Calculated properties

When Li2ThPbSe4 (P2/m) is calculated with r²SCAN, the formation energy is -1.44 eV/atom.